crystal  case  functional  total outer-water charge (IAO) [e]
[Mg(NO<sub>3</sub>)(OH)(H<sub>2</sub>O)<sub>4</sub>] in water  octahedral, singlet, ligand bound by 1 O; ligand, in any protonation state: nitrate  ωB97M-V/SMD//B3LYP-D4 with 12 explicit outer waters  0.04
[Cr(C<sub>2</sub>H<sub>4</sub>NO<sub>2</sub>)<sub>2</sub>(H<sub>2</sub>O)<sub>2</sub>]+ (solvent: water)  octahedral, quartet, ligand bound by 2 amine N and 2 carboxyl O; ligand, in any protonation state: glycinate  ωB97M-V/SMD//B3LYP-D4 with 12 explicit outer waters  0.27